Computed values

substitutional Si on an Al site near the amorphous Al2O3/amorphous InGaZnO4 interface, 0.9 Å from interface 1 on the amorphous Al2O3 side; r²SCAN (remark: one site in one model; shallow levels aren't counted); stable charge state across the a-InGaZnO4 band gap: 1 e